* amorphous SiO₂ with a surface OH density of 4.1 nm⁻², band of the bend of OH bonded to Si (the lower in wavenumber of 2 such; 2 modes per cell) at the reacting site after the step O-H* + SiMe3(OEt) → O-SiMe2(OEt)* + CH4, A_cell = 1.5 nm²: r2SCAN+rVV10 (remark: not checked against measurements; one small patch, and a learned potential made the glass; the product may have lower forms) IIR per cell (E ⊥ surface) 7.1 km/mol
* NH₂/NH-terminated β-Si₃N₄(0001) (6.0 NH₂ nm⁻², 6.0 NH nm⁻²), band of the antisymmetric Si-C stretch of CH3 bonded to Si (mixed with the rock of CH3 bonded to Si; skeletal bend at Si bonded to two C, Cl and N; one mode per cell) at the reacting site after the step N-H* + SiMe3Cl → N-SiMe2Cl* + CH4, A_cell = 1.5 nm²: DFT-PBEsol (remark: not checked against measurements; the product may have lower forms; rough, from few k-points) IR intensity per cell summed over both in-plane directions 130 km/mol
* clean (100) face of silicon with p(2×2)-ordered buckled dimers, band of the skeletal bend at N bonded to two C, Hf and Si (mixed with the skeletal bend at Si bonded to N and three Si; Hf-N stretch of N bonded to two C, Hf and Si; one mode per cell) at the reacting site after the step HfCp(NMe2)3 → Hf(C5H5)(NMe2)2* + NMe2*, A_cell = 1.2 nm²: r2SCAN+rVV10 (remark: not checked against measurements; the product may have lower forms) IIR per cell (E ⊥ surface) 0.3 km/mol
* bare Ir(111), band of the bend of IrH bonded to 9 Ir (the higher in wavenumber of 2 such; one mode per cell) at the reacting site after the step H2 → H* + H* (H2 dissociates at a bond to H), 1.0 nm² cell: rev-vdW-DF2 (remark: not checked against measurements; the product may have lower forms) IIR per cell (E ⊥ surface) 0.0 km/mol
* Mo(110) (clean), band of the rock of CH3 bonded to three Mo (mixed with the symmetric Mo-C stretch of CH3 bonded to three Mo; the lower in wavenumber of 2 such; one mode per cell) at the reacting site after the step GaMe3 → GaMe2* + Me*, A_cell = 1.1 nm²: rev-vdW-DF2 (remark: not checked against measurements; the product may have lower forms) IIR per cell (E ⊥ surface) 0.1 km/mol
* Ru(0001) (clean), band of the bend of CH bonded to two C and Co (mixed with the C-C stretch of CH bonded to two C and Co; the 3rd highest in wavenumber of 6 such; 2 modes per cell) at the reacting site after the step CoCp(CO)2 → Co(C5H5)(CO)* + CO*, A_cell = 1.0 nm²: rev-vdW-DF2 (remark: not checked against measurements; the product may have lower forms) IIR per cell (E ⊥ surface) 0.5 km/mol